| Compound | Space group | System | Theory | Remark | Result |
|---|---|---|---|---|---|
| Sc2S1.1Se1.9 | Fddd, no. 70 | randomly mixed alloy | r²SCAN | - | average volume per atom 23.2 Å^3/atom |
| θ-aluminum oxide | - | migration of the As interstitial, q = -1 | HSE06 | - | migration barrier along [0 1 0] 0.26 eV |
| monoclinic Pt2SnS6 | C2/m, no. 12 | substitutional Al on the Sn site | r2SCAN+rVV10 with HSE06 band edges | further charges may be stable | transition level ε(-/0) measured from the VBM 0.21 eV; transition level ε(-/0) measured down from the CBM 1.72 eV |
| tetragonal U2O2Te | I4/mmm, no. 139 | (001) face, top layer half a plane of Te, then U | r²SCAN | - | outward shift δz of outer Te atoms with respect to mid-slab -0.21 Å |